First-principles data

Q: What does r2SCAN give for Gd4Ga2O9 (P21/c)?
A: The energy by which the lowest altermagnetic ordering is favored over its best non-AM competitor is -0.1 meV per magnetic atom.